## single Mo adatom on the Cu(111) surface alloy with 25 at.% Zr in the outermost layer
transition-state theory on PBEsol with r2SCAN+rVV10's prefactor results
remark: not checked against measurements; the added element's arrangement is assumed; only a scale, as the barrier is under 3 kT
hop frequency per pathway in the easiest direction at 25 °C: 1.5e+11 s⁻¹
hop frequency per pathway in the easiest direction at 100 °C: 2.4e+11 s⁻¹
hop frequency per pathway in the easiest direction at 250 °C: 4.2e+11 s⁻¹
hop frequency per pathway in the easiest direction at 400 °C: 5.7e+11 s⁻¹

## single Cu adatom on one layer of pseudomorphic Al on Ru(0001)
transition-state theory on RPBE with r2SCAN+rVV10's prefactor results
remark: not checked against measurements; the added element's arrangement is assumed
hop frequency per pathway in the easiest direction at 25 °C: 7.9e+10 s⁻¹

## isolated N adatom on Mo(110)
transition-state theory on PBEsol with r2SCAN+rVV10's prefactor results
remark: the same calculation in r2SCAN+rVV10 missed its lab check on barriers
hop frequency per pathway in the easiest direction at 25 °C: 0.23 s⁻¹
hop frequency per pathway in the easiest direction at 100 °C: 120 s⁻¹
hop frequency per pathway in the easiest direction at 250 °C: 140000 s⁻¹
hop frequency per pathway in the easiest direction at 400 °C: 7.1e+06 s⁻¹

## a single Cu adatom on one layer of pseudomorphic Pt on W(110)
transition-state theory on RPBE with r2SCAN+rVV10's prefactor results
remark: not checked against measurements; the added element's arrangement is assumed
hop frequency per pathway in the easiest direction at 25 °C: 2.7e+08 s⁻¹
hop frequency per pathway in the easiest direction at 100 °C: 1.5e+09 s⁻¹
hop frequency per pathway in the easiest direction at 250 °C: 1.1e+10 s⁻¹
hop frequency per pathway in the easiest direction at 400 °C: 3.2e+10 s⁻¹

## single Mo adatom on one layer of pseudomorphic Pt on Ir(111)
transition-state theory on RPBE with r2SCAN+rVV10's prefactor results
remark: not checked against measurements; functionals disagree on its spin; the added element's arrangement is assumed
hop frequency per pathway in the easiest direction at 25 °C: 6.5e+09 s⁻¹
hop frequency per pathway in the easiest direction at 100 °C: 2.1e+10 s⁻¹
hop frequency per pathway in the easiest direction at 250 °C: 7.6e+10 s⁻¹